DFT results

## VRb2As2 (space group Ibam), chromium substituting for vanadium (Cr_V), 1 in 6
PBEsol+DMFT results
largest long-lived d-shell local moment in the paramagnetic state: 2.896 μ_B
maximum equal-time d-shell moment: 3.244 μ_B

## Mn3C2 (space group R-3c), (0001) surface, 8.8 Å film
PBEsol+DMFT results
largest long-lived d-shell local moment in the paramagnetic state: 2.101 μ_B
maximum equal-time d-shell moment: 2.709 μ_B

## Co3Ga3Ge (space group R-3m), neutral Ga-on-Co antisite, 28-atom cell
PBEsol+DMFT results
largest long-lived d-shell local moment in the paramagnetic state: 0.252 μ_B
maximum equal-time d-shell moment: 1.361 μ_B

## RuMnCrAs (space group F-43m), (110)-oriented surface, 8.3 Å film
PBEsol+DMFT results
largest long-lived d-shell local moment in the paramagnetic state: 4.219 μ_B
maximum equal-time d-shell moment: 4.326 μ_B

## CoCs3H6 (space group Fm-3m), (110)-oriented surface, 6.2 Å film
PBEsol+DMFT results
largest long-lived d-shell local moment in the paramagnetic state: 0.024 μ_B
maximum equal-time d-shell moment: 1.193 μ_B

## V5KS8 (space group C2/m), neutral sulfur-site vacancy (v_S) (site 4 of 4), 28-atom cell
PBEsol+DMFT results
largest long-lived d-shell local moment in the paramagnetic state: 0.729 μ_B
maximum equal-time d-shell moment: 1.960 μ_B

## Sn3Mn2O8 (space group C2/m), phosphorus substituting for oxygen (PO) (next to 3 Sn), 1 in 16
PBEsol+DMFT results
largest long-lived d-shell local moment in the paramagnetic state: 4.859 μ_B
maximum equal-time d-shell moment: 4.873 μ_B

## Mn2CaNP (space group Cmcm), (100)-oriented surface, 5.3 Å film
PBEsol+DMFT results
largest long-lived d-shell local moment in the paramagnetic state: 3.550 μ_B
maximum equal-time d-shell moment: 3.723 μ_B